crystal; symmetry; system; method; result
La2 Se4 Sr1; I-42d, #122; valence-band holes; HSE06 with spin–orbit coupling; "Seebeck coefficient S at T = 300 K and doping concentration 1e+18 cm⁻³ 488 uV/K; Seebeck coefficient S at T = 300 K and doping concentration 1e+19 cm⁻³ 295 uV/K; Seebeck coefficient S at T = 300 K and doping concentration 1e+20 cm⁻³ 139 uV/K; Seebeck coefficient S at T = 300 K and doping concentration 1e+21 cm⁻³ 64 uV/K"
Al1 Ba1 Ga1 O4; C2, #5; conduction electrons; HSE06 with spin–orbit coupling; "Seebeck coefficient S at T = 300 K and doping concentration 1e+18 cm⁻³ -382 uV/K; Seebeck coefficient S at T = 300 K and doping concentration 1e+19 cm⁻³ -194 uV/K; Seebeck coefficient S at T = 300 K and doping concentration 1e+20 cm⁻³ -58 uV/K"